Simulation summary

r2SCAN gives Y2Pt4Al3Si (P-4m2) a colour CIELAB (L*) of 77, a colour CIELAB (a*) of 5, a colour CIELAB (b*) of 7 and a colour CIELAB (C*) of 9.

r2SCAN gives BaAgIn₂Ga (I4mm) a colour CIELAB (L*) of 80, a colour CIELAB (a*) of 3, a colour CIELAB (b*) of 0.00 and a colour CIELAB (C*) of 3.